First-principles data

formula  space group  case  method  remark  result
Sn2Ge2SeTe3  Cm, #8  (010) surface, film thickness 10.8 Å  PBE  -  specific surface energy 0.25 J/m^2
TaNb2CN2  Imm2, #44  (010) surface, film thickness 6.6 Å  PET-OMat-S (machine-learned potential)  -  specific surface energy 1.11 J/m^2
CoPtCu5  Cm  -  PET-OMat-S (machine-learned potential)  -  Hill shear modulus 54.18 GPa; isotropic Young's modulus in the Voigt–Reuss–Hill (VRH) scheme 146.1 GPa; Poisson's ratio (Voigt–Reuss–Hill average) 0.348; polycrystalline P-wave velocity 4.600 km/s; polycrystalline shear wave velocity 2.221 km/s; ΘD (elastic) 321.6 K
K2PtH4  I4/mmm, #139  (100) surface, film thickness 5.7 Å  PBE  -  E_vac − E_CBM 1.43 eV
AlSb  -  film with its surfaces parallel to the (100) planes, thickness of about 14 Å, with substitution of the outermost Sb by P  PBE  -  work function 4.36 eV
CuAu-ordered GaAlAs2  P-4m2, #115  Ge dopant on an As site, sublattice concentration 1/16  PBE  doubtful  ΔE_sub 1.48 eV
Cd2SeTe  P-4m2, #115  I dopant on a Se site, sublattice concentration 1/8  LDA  doubtful: it includes the strain energy of another functional's geometry  ΔE_sub 0.36 eV
CdBrI  P3m1, #156  nanosheet, layer count 4  PBE+D3  doubtful  ionization potential (IP) 6.54 eV